## chalcopyrite ZnGeSb2 (211) [I-42d, #122]
r2SCAN results
specific surface energy: 0.60 J/m^2

## DyGa2Sn14 (100) [F-43m, #216]
r2SCAN results
specific surface energy: 0.54 J/m^2

## rock-salt CaTe [Fm-3m], (100) surface
r2SCAN results
specific surface energy: 0.35 J/m^2

## Cd4OS3 (210) [Pmn21, #31]
r2SCAN results
specific surface energy: 0.48 J/m^2

## Si2TeS3 [C2], (10-1) surface
r2SCAN results
specific surface energy: 0.58 J/m^2

## ordered Ga0.75Al0.25As (11-21) [P3m1, #156]
r2SCAN+rVV10 results
remark: may be polar
specific surface energy: 0.99 J/m^2

## TiSn (20-21) [P63/mmc, #194]
r2SCAN results
specific surface energy: 1.05 J/m^2

## Zn2VN3 (100) [Cmc21, #36]
r2SCAN results
specific surface energy: 1.15 J/m^2

## TlYTe4 [I4/mcm], (001) surface
r2SCAN results
remark: may be polar
specific surface energy: 0.33 J/m^2

## ordered Sr2AgHg0.5Cd1.5V3O12 (10-1) [P1, #1]
r2SCAN results
remark: perhaps lowered by a distortion
specific surface energy: 0.67 J/m^2

## ordered Hf0.5Zr0.5N (10-12) [P63/mmc, #194]
r2SCAN results
specific surface energy: 2.16 J/m^2

## CsTi2SbO6 [P-3], (0001) surface
r2SCAN results
specific surface energy: 0.02 J/m^2

## Sc2GeN (10-10) [P63/mmc, #194]
r2SCAN results
specific surface energy: 1.26 J/m^2

## Pb4TiSn2TeO13 [P21], (121) surface
r2SCAN results
specific surface energy: 1.01 J/m^2

## BaZnGe3 (112) [I4mm, #107]
r2SCAN results
specific surface energy: 0.55 J/m^2

## Gd2O3 (01-12) [R-3c, #167]
r2SCAN results
specific surface energy: 1.07 J/m^2